First-principles data

GaAl3O6 (space group Cm), temperature: 300, grain: 20 by r2SCAN -> lattice thermal conductivity in its best direction at 300 K by the Boltzmann equation in r2SCAN 29.16 W/(m K), mean lattice thermal conductivity with one isotope of each element at 300 K by the Boltzmann equation in r2SCAN 22.02 W/(m K), share of the heat-carrying phonons' scattering that is by four-phonon collisions at 300 K by the Boltzmann equation in r2SCAN 3.2 %, free path beyond which half of the heat is carried at 300 K by the Boltzmann equation in r2SCAN 66.8 nm, lattice thermal conductivity along a at 300 K by the Boltzmann equation in r2SCAN 16.13 W/(m K), lattice thermal conductivity along b at 300 K by the Boltzmann equation in r2SCAN 29.16 W/(m K)
CoAl(BO3)2 (space group R-3), temperature: 300, grain: 20 by r2SCAN -> lattice thermal conductivity in its best direction at 300 K by the Boltzmann equation in r2SCAN 51.08 W/(m K), mean lattice thermal conductivity with one isotope of each element at 300 K by the Boltzmann equation in r2SCAN 48.23 W/(m K), share of the heat-carrying phonons' scattering that is by four-phonon collisions at 300 K by the Boltzmann equation in r2SCAN 2.0 %, free path beyond which half of the heat is carried at 300 K by the Boltzmann equation in r2SCAN 64.7 nm, lattice thermal conductivity along a at 300 K by the Boltzmann equation in r2SCAN 51.08 W/(m K), lattice thermal conductivity along b at 300 K by the Boltzmann equation in r2SCAN 51.08 W/(m K)
ZnGaGeN3 (space group P21), temperature: 300 by r2SCAN -> lattice thermal conductivity in its best direction at 300 K by the Boltzmann equation in r2SCAN 79.13 W/(m K), mean lattice thermal conductivity with one isotope of each element at 300 K by the Boltzmann equation in r2SCAN 81.55 W/(m K), share of the heat-carrying phonons' scattering that is by four-phonon collisions at 300 K by the Boltzmann equation in r2SCAN 3.4 %, free path beyond which half of the heat is carried at 300 K by the Boltzmann equation in r2SCAN 556.0 nm, lattice thermal conductivity along a at 300 K by the Boltzmann equation in r2SCAN 72.66 W/(m K), lattice thermal conductivity along b at 300 K by the Boltzmann equation in r2SCAN 79.13 W/(m K)
GaP3N6 (space group I-42d) by r2SCAN -> lattice thermal conductivity in its best direction at 300 K by the Boltzmann equation in r2SCAN 38.81 W/(m K)
BePtS2 (space group P-4m2), temperature: 300 by r2SCAN -> lattice thermal conductivity in its best direction at 300 K by the Boltzmann equation in r2SCAN 61.76 W/(m K), mean lattice thermal conductivity with one isotope of each element at 300 K by the Boltzmann equation in r2SCAN 48.46 W/(m K), share of the heat-carrying phonons' scattering that is by four-phonon collisions at 300 K by the Boltzmann equation in r2SCAN 4.9 %, free path beyond which half of the heat is carried at 300 K by the Boltzmann equation in r2SCAN 136.8 nm, lattice thermal conductivity along a at 300 K by the Boltzmann equation in r2SCAN 61.76 W/(m K), lattice thermal conductivity along b at 300 K by the Boltzmann equation in r2SCAN 61.76 W/(m K)
MgCd3Sb4 (space group Pc), temperature: 300 by r2SCAN+rVV10 -> lattice thermal conductivity in its best direction at 300 K by the Boltzmann equation in r2SCAN 1.36 W/(m K), mean lattice thermal conductivity with one isotope of each element at 300 K by the Boltzmann equation in r2SCAN 1.21 W/(m K), share of the heat-carrying phonons' scattering that is by four-phonon collisions at 300 K by the Boltzmann equation in r2SCAN 11.3 %, free path beyond which half of the heat is carried at 300 K by the Boltzmann equation in r2SCAN 94.5 nm, lattice thermal conductivity along a at 300 K by the Boltzmann equation in r2SCAN 1.14 W/(m K), lattice thermal conductivity along b at 300 K by the Boltzmann equation in r2SCAN 1.12 W/(m K)
K2Ba3Ta2W2O15 (space group P-3m1), temperature: 300 by r2SCAN -> lattice thermal conductivity in its best direction at 300 K by the Boltzmann equation in r2SCAN 3.50 W/(m K), mean lattice thermal conductivity with one isotope of each element at 300 K by the Boltzmann equation in r2SCAN 3.07 W/(m K), share of the heat-carrying phonons' scattering that is by four-phonon collisions at 300 K by the Boltzmann equation in r2SCAN 7.0 %, free path beyond which half of the heat is carried at 300 K by the Boltzmann equation in r2SCAN 12.6 nm, lattice thermal conductivity along a at 300 K by the Boltzmann equation in r2SCAN 3.50 W/(m K), lattice thermal conductivity along b at 300 K by the Boltzmann equation in r2SCAN 3.50 W/(m K)
Be4Pd2Se5S (space group P-4m2), temperature: 300 by r2SCAN -> lattice thermal conductivity in its best direction at 300 K by the Boltzmann equation in r2SCAN 28.23 W/(m K), mean lattice thermal conductivity with one isotope of each element at 300 K by the Boltzmann equation in r2SCAN 24.28 W/(m K), share of the heat-carrying phonons' scattering that is by four-phonon collisions at 300 K by the Boltzmann equation in r2SCAN 6.4 %, free path beyond which half of the heat is carried at 300 K by the Boltzmann equation in r2SCAN 73.9 nm, lattice thermal conductivity along a at 300 K by the Boltzmann equation in r2SCAN 28.23 W/(m K), lattice thermal conductivity along b at 300 K by the Boltzmann equation in r2SCAN 28.23 W/(m K)
Cs3AgAl4O8 (space group Cmcm) by r2SCAN -> lattice thermal conductivity in its best direction at 300 K by the Boltzmann equation in r2SCAN 4.24 W/(m K)
Y3ONS2 (space group C2/m) by r2SCAN -> lattice thermal conductivity in its best direction at 300 K by the Boltzmann equation in r2SCAN 11.07 W/(m K)
ZnAl2SnSb4 (space group I-42m), temperature: 300 by r2SCAN -> lattice thermal conductivity in its best direction at 300 K by the Boltzmann equation in r2SCAN 21.43 W/(m K), mean lattice thermal conductivity with one isotope of each element at 300 K by the Boltzmann equation in r2SCAN 21.19 W/(m K), share of the heat-carrying phonons' scattering that is by four-phonon collisions at 300 K by the Boltzmann equation in r2SCAN 14.6 %, free path beyond which half of the heat is carried at 300 K by the Boltzmann equation in r2SCAN 509.2 nm, lattice thermal conductivity along a at 300 K by the Boltzmann equation in r2SCAN 21.43 W/(m K), lattice thermal conductivity along b at 300 K by the Boltzmann equation in r2SCAN 21.43 W/(m K)
BaGe2Te3Se2 (space group Fd-3m), temperature: 300 by r2SCAN+rVV10 -> lattice thermal conductivity in its best direction at 300 K by the Boltzmann equation in r2SCAN 0.38 W/(m K), mean lattice thermal conductivity with one isotope of each element at 300 K by the Boltzmann equation in r2SCAN 0.38 W/(m K), share of the heat-carrying phonons' scattering that is by four-phonon collisions at 300 K by the Boltzmann equation in r2SCAN 17.3 %, free path beyond which half of the heat is carried at 300 K by the Boltzmann equation in r2SCAN 18.4 nm, lattice thermal conductivity along a at 300 K by the Boltzmann equation in r2SCAN 0.38 W/(m K), lattice thermal conductivity along b at 300 K by the Boltzmann equation in r2SCAN 0.38 W/(m K)